Crystal, System, Theory, Remark, "Q_Bader(adsorbate), net [e]", "Adsorption-induced change in vacuum level, ΔE_vac [eV]"
"RuCp2 adsorbed on Si(100)-(2×1), with one F on each dimer atom", associative (non-dissociative) adsorption at 0.85 nm⁻², r2SCAN+rVV10, "the gap nearly closes, so it's sensitive to the cell and method", 0.10, -0.62